Simulation summary

| Formula | Symmetry | System | Theory | Remark | Quadrupole coupling eQVzz/h of ⁷⁵As [MHz] | Field-gradient asymmetry η | Net spin on the atom (in its Voronoi cell) [electrons] | Net s spin on the atom (in its PAW sphere) [electrons] | Net p spin on the atom (in its PAW sphere) [electrons] | Net d spin on the atom (in its PAW sphere) [electrons] |
|---|---|---|---|---|---|---|---|---|---|---|
| zincblende GaAs | No. 216 | vacancy–H defect pair (Va_As–H_i), charge -1, spin 1/2, about C1 symmetry, nucleus: As with 4 Ga at 2.44 to 2.49 Å, 2.49 Å from the atom with the most spin | HSE06 | this charge is never the stable one | -20.2 | 0.76 | 0.078 | 0.008 | 0.033 | 0.002 |